Calculated properties

We ran MGGAC on Ir4Au5 (I4/mmm, no. 139) and found that its density of states within about 0.2 eV of the Fermi level is 0.691 states/eV per atom.
We ran HSE06 on TiAg2Al5 (I4/mmm, no. 139) and found that its density of states within about 0.2 eV of the Fermi level is 0.193 states/eV per atom, its shear modulus (Hill average) is 52.78 GPa, its Young's modulus (Hill average) is 134.4 GPa, its elastic constant C11 is 179.1 GPa, its elastic constant C12 is 70.55 GPa and its elastic constant C13 is 78.47 GPa.
We ran MS1 on Zr3N (P6_322, no. 182) (remark: doubtful: the average over energy may be far from the value at the Fermi level itself, and can even change the other way) and found that its density of states within about 0.2 eV of the Fermi level is 0.566 states/eV per atom.
We ran HLE17 on FeCoAl2 (P4/mmm) (remark: doubtful) and found that its density of states within about 0.2 eV of the Fermi level is 0.584 states/eV per atom, its mean Fermi velocity is 3.416 10⁵ m/s, its spin polarisation near the Fermi level is -54.38 % and its largest spin moment on one atom is 1.835 μB.
When V5Se4 (I4/m) (+3% uniaxial strain along [100]) is calculated with PBEsol, the density of states within about 0.2 eV of the Fermi level is 0.701 states/eV per atom, the energy relative to the unstrained cell is 5.082 meV/atom and the uniaxial stress, positive in tension is 3.805 GPa.
When ZnNi5 (Cmmm, no. 65) (at the lattice parameters of MgNi5) is calculated with r2SCAN, the density of states within about 0.2 eV of the Fermi level is 0.983 states/eV per atom, the spin polarisation near the Fermi level is -63.66 % and the largest spin moment on one atom is 0.673 μB.
We ran OFR2 on 1T-NbTe2 and found that its density of states within about 0.2 eV of the Fermi level is 0.667 states/eV per atom and its mean Fermi velocity is 4.291 10⁵ m/s.
We ran HSE06 on Co3Ni2AgIn2 (R3m, no. 160) (at the lattice parameters of Pd3Ni2AgIn2) and found that its density of states within about 0.2 eV of the Fermi level is 0.278 states/eV per atom, its spin polarisation near the Fermi level is -15.18 % and its largest spin moment on one atom is 2.008 μB.
We ran PBEsol on CoPt2Pd3 (R32, no. 155) and found that its density of states within about 0.2 eV of the Fermi level is 1.421 states/eV per atom, its spin polarisation near the Fermi level is -50.46 % and its largest spin moment on one atom is 2.128 μB.
When FeAg2CuO4 (P2/m) (+6.75% shear strain between [010] and [001]) is calculated with r2SCAN, the density of states within about 0.2 eV of the Fermi level is 0.189 states/eV per atom, the spin polarisation near the Fermi level is -22.59 % and the largest spin moment on one atom is 1.745 μB.
When Sc6FeAl2 (P-62m, no. 189) is calculated with SOGGA, the density of states within about 0.2 eV of the Fermi level is 1.241 states/eV per atom.
We ran HSE06 on Y2AgCd (P4/mmm, no. 123) and found that its density of states within about 0.2 eV of the Fermi level is 0.565 states/eV per atom and its mean Fermi velocity is 5.391 10⁵ m/s.
When BaNa4Y4 (I4/mmm, no. 139) is calculated with MS1, the density of states within about 0.2 eV of the Fermi level is 1.241 states/eV per atom.
When VSe2 (R3m) is calculated with r2SCAN+D3(BJ), the density of states within about 0.2 eV of the Fermi level is 0.388 states/eV per atom, the spin polarisation near the Fermi level is 17.88 % and the largest spin moment on one atom is 1.207 μB.
We ran r2SCAN on TiAgAl3 (P3m1, no. 156) (20 GPa) and found that its density of states within about 0.2 eV of the Fermi level is 0.517 states/eV per atom.
When ZrTi2N3 (I4/mmm, no. 139) (under uniaxial strain of -2.25% in the [110] direction) is calculated with HSE06, the density of states within about 0.2 eV of the Fermi level is 0.284 states/eV per atom.
We ran WC on Cr5Mo2 (I4/mmm, no. 139) and found that its density of states within about 0.2 eV of the Fermi level is 0.766 states/eV per atom.
We ran OFR2 on Mo5Cr (C2/m, no. 12) (under uniaxial strain of +1% in the [010] direction) and found that its density of states within about 0.2 eV of the Fermi level is 0.629 states/eV per atom.
When Mn3FePd4 (P2/m, no. 10) ((001)-plane biaxial strain: +0.5%) is calculated with PBEsol, the density of states within about 0.2 eV of the Fermi level is 0.698 states/eV per atom, the spin polarisation near the Fermi level is -55.10 %, the largest spin moment on one atom is 3.819 μB, the energy relative to the unstrained cell is 0.588 meV/atom and the mean in-plane stress, positive in tension is 1.517 GPa.
When Pd7Cu (I4/mmm, no. 139) (at the lattice parameters of Ag7Cu) is calculated with PBEsol, the density of states within about 0.2 eV of the Fermi level is 1.820 states/eV per atom, the shear modulus (Hill average) is 32.93 GPa, the Young's modulus (Hill average) is 88.58 GPa, the elastic constant C11 is 123.7 GPa, the elastic constant C12 is 76.20 GPa and the elastic constant C13 is 83.43 GPa.
When FeB-type HfSi (Pnma) is calculated with PBEsol, the density of states within about 0.2 eV of the Fermi level is 0.227 states/eV per atom, the shear modulus (Hill average) is 101.7 GPa, the Young's modulus (Hill average) is 252.4 GPa, the Poisson's ratio (Hill average) is 0.241, the longitudinal speed of sound in a polycrystal is 5.398 km/s and the transverse speed of sound in a polycrystal is 3.155 km/s.
We ran optB88-vdW on ZrTaSTe3 (P3m1, no. 156) ((0001) biaxial strain, ε∥ = +3%, ε⊥ = 0) and found that its density of states within about 0.2 eV of the Fermi level is 0.724 states/eV per atom, its energy relative to the unstrained cell is 16.26 meV/atom and its mean in-plane stress, positive in tension is 3.098 GPa.
We ran r2SCAN on Co7Ag (Fmm2, no. 42) ((001)-plane biaxial strain: +3%) and found that its density of states within about 0.2 eV of the Fermi level is 0.743 states/eV per atom, its spin polarisation near the Fermi level is -65.59 % and its largest spin moment on one atom is 1.906 μB.
When CaTiIrAl (P4/nmm) (-1.5% biaxial strain in the (110) plane, other dimensions held) is calculated with HSE06 (remark: doubtful: the average over energy may be far from the value at the Fermi level itself, and can even change the other way), the density of states within about 0.2 eV of the Fermi level is 0.078 states/eV per atom.